Computed values

Calculations on Tl$_4$O$_5$Te (I4/m) with SevenNet-l3i5 (machine-learned potential) yield a shear modulus (VRH average) of 9.27 GPa, a VRH Young's modulus of 23.43 GPa, a C$_{11}$ of 16.68 GPa, a C$_{12}$ of 7.15 GPa, a C$_{13}$ of 10.43 GPa and a C$_{33}$ of 100.0 GPa.
Calculations on C$_{16}$H$_{20}$Te$_2$ (P-1) with HSE06+D3(BJ) yield a compression modulus of 11 GPa.
With GGA-PBEsol, we obtain for Mn2NbS4 (C2/m) an average Nb-site bond length (6 nearest neighbors) of 2.465 angstrom.
With r2SCAN+D3(BJ), we obtain for PbP (P-3m1) a calculated E$_g$ of 0.0 eV.